Formula	Theory	a [Å]	Density ρ [g/cm³]	Mean nearest-neighbour distance [Å]	experiment
L12 YIn3	GGA-PBE	4.651	7.151	3.289	a = 4.594 Å (300 K, X-ray diffraction)